Calculated properties

Formula	Symmetry	System	Theory	Remark	Result	lab value
Zr₂WTi₂C₅	R3m	P-for-C substitution (P_C) (next to 3 Ti and 3 W), 1 in 20	DFT (PBEsol)	-	electronic density of states near the Fermi level (within about 0.4 eV) 0.211 states/eV per atom	-
Ti₄InN₂S	P-6m2	Tl-for-In substitution (Tl_In), 1 in 4	HSE06 hybrid DFT	-	electronic density of states near the Fermi level (within about 0.4 eV) 0.386 states/eV per atom	-
TiZn₆	R-3m	neutral Zn vacancy defect (Vac_Zn) (next to 1 Ti and 10 Zn), 28-atom cell	DFT (PBEsol)	-	electronic density of states near the Fermi level (within about 0.4 eV) 0.436 states/eV per atom	-
Sr2Ir4SnSb3	P-4m2	-	HSE06 hybrid DFT	-	electronic density of states near the Fermi level (within about 0.4 eV) 0.393 states/eV per atom	-
CsK₃Hf₄Te₈	R3m	-	DFT-LDA	-	electronic density of states near the Fermi level (within about 0.4 eV) 0.500 states/eV per atom	-
Ni4AuGa3	P4/mmm	-	r2SCAN+rVV10	-	electronic density of states near the Fermi level (within about 0.4 eV) 0.476 states/eV per atom	-
D019 Fe3Ga	P63/mmc	-	rMS-RPBEl	-	electronic density of states near the Fermi level (within about 0.4 eV) 0.640 states/eV per atom; near-E_F spin polarization -24.68 %; highest spin moment of any atom 2.295 μB	Fe3Ga (Fm-3m): ordered moment = 1.5 μB (for Fe, 298 K, site A)
Hf₄Ti₃C₂N₅	R3m	Bi-for-Hf substitution (Bi_Hf) (site 2 of 4), 8.33% Bi	DFT (PBEsol)	-	electronic density of states near the Fermi level (within about 0.4 eV) 0.293 states/eV per atom	-
Zr₂CuSi₄	Cmcm	Hf-for-Zr substitution (Hf_Zr) (10-fold site), 12.5% Hf	r2SCAN meta-GGA	-	electronic density of states near the Fermi level (within about 0.4 eV) 0.248 states/eV per atom	-
Y₂PdAg	Fm-3m	Au-for-Ag substitution (Au_Ag), 1 in 8	DFT (PBEsol)	-	electronic density of states near the Fermi level (within about 0.4 eV) 0.716 states/eV per atom	-
La₅CuBi₃	P6₃/mcm	Hf-for-La substitution (Hf_La) (8-fold site), 1 in 20	r2SCAN meta-GGA	doubtful: a missing or small moment may come from starting with too little spin, or none	electronic density of states near the Fermi level (within about 0.4 eV) 0.993 states/eV per atom	-
Pd₂AuSe₃	P-3m1	neutral Pd self-interstitial (Pdᵢ), 36-atom cell	optB88-vdW	-	electronic density of states near the Fermi level (within about 0.4 eV) 0.365 states/eV per atom	-
V₄CP₂N	P-3m1	S-for-N substitution (S_N), 1 in 4	TM	-	electronic density of states near the Fermi level (within about 0.4 eV) 0.565 states/eV per atom	-
HfNi₂Si₂	I4/mmm	Bi-for-Hf substitution (Bi_Hf), 1 in 5	DFT (PBEsol)	-	electronic density of states near the Fermi level (within about 0.4 eV) 0.507 states/eV per atom	-
Mg₃Zn₈Ga	Cm	neutral Zn vacancy defect (Vac_Zn) (site 2 of 6), 36-atom cell	r2SCAN meta-GGA	-	electronic density of states near the Fermi level (within about 0.4 eV) 0.278 states/eV per atom	-
Ni₂Cu₄Al₉	P-3m1	Ag-for-Ni substitution (Ag_Ni), 1 in 6	OFR2	-	electronic density of states near the Fermi level (within about 0.4 eV) 0.237 states/eV per atom	-